{"formula": "rhombohedral indium gallium zinc oxide", "sg": "No. 160", "case": "vacancy on O's site, RTA at 300 K, 1×10²⁰ cm⁻³ neutral defects on Ga3Zn1-coordinated oxygen sites of the ordered structure", "xc": "HSE06 (partly with r²SCAN force constants) + T-matrix and Boltzmann transport", "remark": "the same calculation in r2SCAN missed its lab check; the real, disordered material conducts heat much less well; a lower structure may have been missed; this charge state may not be the stable one", "frequency at which the cumulative κ_L reaches 50% of its total [THz]": 1.7, "phonon mean free path ℓ at which the normalised accumulated κ is 50% [nm]": 200}
{"formula": "trigonal ditungsten carbide", "sg": "No. 162", "case": "point defect Zn_W, chemical-potential range limited by precipitation of the pure elements or by vacancies forming spontaneously, without other compounds as competing phases", "xc": "PBEsol on r²SCAN geometries", "remark": "not checked against measurements", "defect formation energy of dissolved Zn, W-rich chemical potentials, bulk Zn reference [eV]": 1.36, "defect formation energy of dissolved Zn, C-rich chemical potentials, bulk Zn reference [eV]": 1.25}
{"formula": "amorphous HfO₂ bearing 6.7 OH groups per square nanometer", "case": "O atom (in C4H10O3P; bonded to P; accepting 2 H bonds from O) of reacted BuPO3H2 (split into C4H10O3P (on Hf) and H (on O)), surface coverage 0.42 nm⁻²", "xc": "r²SCAN on r²SCAN+rVV10 geometries", "remark": "one small patch, and a learned potential made the glass; other products may be lower", "Bader effective charge of oxygen in the ground state [e]": -1.50, "Bader charge on O in the core-hole state, including the charge of the hole [e]": -0.85, "screening electrons gained by the adsorbate with the core hole (Bader count, which overstates charge transfer)": 0.19}
{"formula": "the reaction HI* → H* + I* on Rh(111) precovered with 1.9 (MeCp) per nm²", "case": "1.57 nm² cell", "xc": "harmonic transition-state theory on RPBE//rev-vdW-DF2", "remark": "a bond is so stretched that an adsorbate may be little more than its pieces; includes a transfer of charge that depends on the cell, and is probably overstated; the saddle is mainly another motion than the bond's breaking", "log10 of the forward rate constant in s⁻¹ at 200 °C": 11.2, "log10 of the forward rate constant in s⁻¹ at 300 °C": 11.5, "log10 of the forward rate constant in s⁻¹ at 400 °C": 11.7}
{"formula": "α-Al2O3", "sg": "R-3c", "case": "Mg on Al's site next to a vacancy of Al, in its lowest form at each charge", "xc": "HSE06 hybrid DFT", "remark": "the pair may not be bound; not checked against measurements", "ΔV_rel (q = -3, E_F = E_V) [Å^3]": 11.4, "Ω_rel for q = -3 with E_F at the conduction-band minimum [Å^3]": -13.2}
{"formula": "the aqueous cleavage of the Hf-N bond of HfF3-NHHf(OH)3 (a cluster model of the oxidised surface of a nitride of Hf) by H3PO4", "case": "3 further explicit waters, etchant at 1 mol/L, a path on which the metal first binds the new group", "xc": "PBE0-D3(BJ)/SMD//B3LYP-D4", "remark": "this method missed its lab check; the change with temperature is unreliable; the metal has fewer neighbors than in many solids, so may react far more easily than its film; the metal may hold too few waters; ωB97M-V's barriers on metals are below measured ones; forms with a further bridge, which can be much lower, were left out", "log10(k_Eyring/s⁻¹) per bond at 80 °C with 1 mol/L etchant": 3.4, "log10(k_Eyring/s⁻¹) per bond at 160 °C with 1 mol/L etchant": 5.2}
{"formula": "gallium nitride", "case": "As_N–P_N pair, defect charge +1, electron spin 1/2, point symmetry ~C1", "xc": "HSE06 hybrid DFT", "spin population summed over all As atoms [electrons]": 0.30, "spin population summed over all Ga atoms [electrons]": 0.20, "spin population summed over all N atoms [electrons]": 0.25, "spin population summed over all P atoms [electrons]": 0.25}
{"formula": "amorphous In-Ga-Zn oxide (In:Ga:Zn = 1:3:6)", "case": "Zn atom (bonded to 4 O; 3.72 Å from the defect) at interstitial H (charge -1; as H on metal; nearest metals Ga at 1.6 Å, Ga at 2.0 Å, Ga at 2.9 Å, In at 3.0 Å and Zn at 3.3 Å)", "xc": "r2SCAN meta-GGA", "remark": "such values missed their lab check; a learned potential made the glass; usually not the lowest form at this charge", "⁶⁷Zn NQCC (C_Q) [MHz]": -15.9, "asymmetry parameter η of the electric field gradient tensor": 0.45}
{"formula": "zinc-blende CdTe", "sg": "F-43m", "case": "vacancy of Cd next to a vacancy of Te, charge +2, atom: Cd with 3 Te at 2.74 to 2.78 Å, 3.5 Å from the defect", "xc": "r²SCAN ΔSCF", "remark": "such values missed their lab check, which had only other elements", "change in cadmium 3d binding energy from its perfect-crystal value [eV]": 0.94, "Cd 3d BE shift due to initial-state effects, relative to the perfect lattice [eV]": 0.86, "final-state term of the Cd 3d CLS (referenced to the defect-free bulk) [eV]": 0.08}
{"formula": "alpha-quartz silica", "case": "C_Si–S_O pair, charge -1, spin 1/2, about C1 symmetry, nucleus: S with 1 Si at 1.97 Å, part of the defect, 3.05 Å from the atom with the most spin", "xc": "DD-PBE0 on HSE06 geometries", "remark": "a lower, rearranged state exists; the isotropic part lacks core polarization", "³³S hfcc a_iso [MHz]": 6.12, "³³S anisotropic hf interaction constant b (A_parallel = a_iso + 2b) [MHz]": 0.44}
{"formula": "gas-phase ligand exchange Ti(N(CH3)2)3Cp + AlH3 → TiH(N(CH3)2)3 + AlH2Cp", "xc": "ωB97X-D3(BJ)", "Δ_rS(298 K, 1 bar) [J/(mol K)]": 44.1, "ΔZPE of reaction [kJ mol⁻¹]": -0.3}
{"formula": "amorphous In-Ga-Zn oxide (In:Ga:Zn = 1:1:4)", "case": "O atom (bonded to 1 Ga and 2 Zn; 1.59 Å from the defect) at interstitial H (charge -1; as a hydroxyl; nearest metals Zn at 2.3 Å, Zn at 2.5 Å, Zn at 2.5 Å, Zn at 2.6 Å and Ga at 2.9 Å)", "xc": "LAK on r²SCAN geometries", "remark": "such values missed their lab check; a learned potential made the glass; it may ionize in a larger cell; metals trap two of the electrons, and in HSE06 such forms are almost never as stable as charge +1; includes a lasting rearrangement of the glass", "¹⁷O C_Q [MHz]": -3.99}
{"formula": "amorphous gallium zinc oxide with an atomic Ga:Zn ratio of 1:1", "case": "O atom (bonded to 1 Ga and 2 Zn; 3.55 Å from the defect) at an O vacancy (charge +2; the missing O was bonded to 2 Ga and 1 Zn; nearest metals Ga at 2.0 Å, Ga at 2.1 Å, Zn at 2.5 Å, Ga at 3.3 Å and Ga at 3.4 Å)", "xc": "LAK on r²SCAN geometries", "remark": "such values missed their lab check; a learned potential made the glass", "¹⁷O C_Q [MHz]": 4.83}
{"formula": "isolated Zr adatom at the B-type step (triangular microfacet) on Hf(0001)", "xc": "transition-state theory on PBEsol", "remark": "the same calculation in r2SCAN+rVV10 missed its lab check on barriers; the prefactor is assumed, and may be tenfold off", "step-edge exchange rate per path for adatom descent at 25 °C [s⁻¹]": 1.3e+10, "step-edge exchange rate per path for adatom descent at 100 °C [s⁻¹]": 3.3e+10}
{"formula": "clean TiN(100) slab", "case": "N atom (in C2H6N; bonded to 2 C, and to Ti of the surface) of the adsorbed product of the step Zr(NMe2)4 → Zr(NMe2)3* + NMe2*, surface coverage 0.86 nm⁻²", "xc": "r²SCAN ΔSCF on r²SCAN+rVV10 geometries", "remark": "not checked against measurements; the program warned about the relaxation's electronic state; the product may have lower forms; the hole is probably overscreened in this small cell", "N 1s XPS chemical shift vs. N bonded to 2 C and Zr in gas-phase Zr[N(CH3)2]4 (adsorbate-free surface work function added) [eV]": -2.14, "final-state (screening) part of the N 1s shift (relative to N bonded to 2 C and Zr in gaseous Zr(NMe2)4, after adding the adsorbate-free surface's work function) [eV]": -1.99}
{"formula": "Zn-substituted GaSb (F-43m, 3.12% Zn occupancy on the Ga site, 5.5×10²⁰ cm⁻³)", "case": "periodically arranged neutral impurities, cell dimensions from r2SCAN+rVV10 for the undoped crystal, no spin-orbit interaction", "xc": "r2SCAN meta-GGA", "remark": "the same calculation in HSE06 missed its lab check", "calculated change in the gap between the host-like VBM and CBM on doping [eV]": 0.002}